{"formula": "La2TeH4", "sg": "R-3m", "case": "P dopant on a Te site, doped with 25% phosphorus", "xc": "DFT (LDA)", "remark": "doubtful: the moment doesn't fit the electron count, so bands are partly filled on this k-mesh", "net spin magnetisation per cell [μB]": 0.778, "largest on-site spin moment [μB]": 0.501}
{"formula": "CuWO3F2", "sg": "P21/m", "case": "Ni substituting for Cu, 1 in 4", "xc": "DFT-PBEsol", "net spin magnetisation per cell [μB]": 5, "largest on-site spin moment [μB]": 1.717}
{"formula": "cesium nickel tribromide", "sg": "P6_3/mmc", "case": "neutral interstitial H atom, simulation box of 30 atoms", "xc": "DFT-PBEsol", "net spin magnetisation per cell [μB]": 11, "largest on-site spin moment [μB]": 1.369}
{"formula": "BaSn2O3 (barium tin oxide)", "sg": "Pca2_1", "case": "N dopant on an O site (site 2 of 3), 1/12 substitution", "xc": "PBEsol+D3(BJ)", "remark": "doubtful: the moment doesn't fit the electron count, so bands are partly filled on this k-mesh", "net spin magnetisation per cell [μB]": 0.634, "largest on-site spin moment [μB]": 0.141}
{"formula": "Mg3GaAlN4 (magnesium gallium aluminum nitride)", "sg": "Cc", "case": "Co dopant on an Al site, 1/4 substitution", "xc": "Hartree-Fock", "net spin magnetisation per cell [μB]": 4, "largest on-site spin moment [μB]": 3.455}
{"formula": "NBT", "sg": "P4mm", "case": "Si dopant on a Bi site, 1/4 substitution", "xc": "DFT-r2SCAN", "net spin magnetisation per cell [μB]": 1, "largest on-site spin moment [μB]": 0.100}
{"formula": "kesterite-type CZTSe", "case": "Mo dopant on a Sn site, 1/4 substitution", "xc": "DFT-PBEsol", "net spin magnetisation per cell [μB]": 1.926, "largest on-site spin moment [μB]": 1.259}
{"formula": "MgMn2SnO6 (magnesium manganese tin oxide)", "sg": "R3", "case": "S dopant on an O site (site 1 of 2), 1/24 substitution", "xc": "DFT (LDA)", "net spin magnetisation per cell [μB]": 32, "largest on-site spin moment [μB]": 4.637}
{"formula": "cubic perovskite strontium metasilicate", "case": "Ta dopant on a Sr site, 1/7 substitution", "xc": "BEEF-vdW", "remark": "doubtful: the moment doesn't fit the electron count, so bands are partly filled on this k-mesh", "net spin magnetisation per cell [μB]": 1.86, "largest on-site spin moment [μB]": 1.500}
{"formula": "GaAlBAs3", "sg": "Cm", "case": "neutral As monovacancy (site 2 of 3), simulation box of 36 atoms", "xc": "OFR2", "net spin magnetisation per cell [μB]": 1, "largest on-site spin moment [μB]": 0.190}
{"formula": "BaLa2MnS5", "sg": "I4/mcm", "case": "Lu substituting for La, 1 in 8", "xc": "AM05+U", "remark": "not the ground state", "net spin magnetisation per cell [μB]": 20, "largest on-site spin moment [μB]": 4.348}
{"formula": "WMoS2Se2", "sg": "Pmn2_1", "case": "Sc dopant on a W site, 1/4 substitution", "xc": "DFT-PBEsol", "remark": "doubtful", "net spin magnetisation per cell [μB]": 0.003, "largest on-site spin moment [μB]": 0.001}
{"formula": "cesium magnesium tribromide", "sg": "P6_3/mmc", "case": "neutral Br self-interstitial, simulation box of 30 atoms", "xc": "PBEsol+SOC", "net spin magnetisation per cell [μB]": 0.993, "largest on-site spin moment [μB]": 0.311, "largest single-atom μ_orb (magnitude) [μB]": 0.007}
{"formula": "TiGeO4", "sg": "Pmmm", "case": "N substituting for O (next to 3 Ge), 12.5% N", "xc": "r²SCAN+SOC", "net spin magnetisation per cell [μB]": 1, "largest on-site spin moment [μB]": 0.627, "largest single-atom μ_orb (magnitude) [μB]": 0.000}
{"formula": "wurtzite magnesium telluride", "sg": "P6_3mc", "case": "Ir dopant on a Mg site, doped with 6.25% iridium", "xc": "DFT-PBEsol", "net spin magnetisation per cell [μB]": 3, "largest on-site spin moment [μB]": 1.355}
{"formula": "chalcopyrite magnesium silicon arsenide", "sg": "I-42d", "case": "Au dopant on a Si site, doped with 6.25% gold", "xc": "DFT-HSE06", "remark": "doubtful", "net spin magnetisation per cell [μB]": 1}
{"formula": "Ni2AlO4 (nickel aluminum oxide)", "sg": "I4_1/amd", "case": "neutral Al monovacancy, simulation box of 28 atoms", "xc": "HISS", "net spin magnetisation per cell [μB]": 9, "largest on-site spin moment [μB]": 1.437}
{"formula": "SiC2N4", "sg": "Pn-3m", "case": "Ga dopant on a C site, 1/16 substitution", "xc": "r²SCAN+rVV10", "net spin magnetisation per cell [μB]": 1, "largest on-site spin moment [μB]": 0.289}
{"formula": "Sr2HfSnO6 (strontium hafnium tin oxide)", "sg": "P2_1/c", "case": "Nb dopant on a Hf site, 1/4 substitution", "xc": "DFT-r2SCAN", "net spin magnetisation per cell [μB]": 1}
{"formula": "Cr-Au-In compound CrAu12In3", "sg": "P4/mmm", "case": "neutral Au monovacancy (site 4 of 5), simulation box of 32 atoms", "xc": "DFT-HSE06", "net spin magnetisation per cell [μB]": 9.08, "largest on-site spin moment [μB]": 4.157}
{"formula": "Ga2Al5N7 (gallium aluminum nitride)", "sg": "C2/m", "case": "C dopant on a N site (next to 4 Al and 2 Ga), 1/21 substitution", "xc": "DFT-PBEsol", "remark": "doubtful: the moment doesn't fit the electron count, so bands are partly filled on this k-mesh", "net spin magnetisation per cell [μB]": 0.890, "largest on-site spin moment [μB]": 0.219}
{"formula": "Rb2NaTlF6 (rubidium sodium thallium fluoride)", "sg": "Fm-3m", "case": "neutral Tl monovacancy, simulation box of 40 atoms", "xc": "TASK", "remark": "doubtful: the cell's symmetry or starting geometry may have kept it from a lower structure", "net spin magnetisation per cell [μB]": 3, "largest on-site spin moment [μB]": 0.404}
{"formula": "orthorhombic magnesium germanium nitride", "sg": "Pna2_1", "case": "Co dopant on a Ge site, doped with 12.5% cobalt", "xc": "HLE17", "net spin magnetisation per cell [μB]": 4.995, "largest on-site spin moment [μB]": 2.824}
{"formula": "sodium sulphite", "sg": "P-3", "case": "neutral Na monovacancy (site 1 of 3), simulation box of 36 atoms", "xc": "r²SCAN+rVV10", "net spin magnetisation per cell [μB]": 1, "largest on-site spin moment [μB]": 0.034}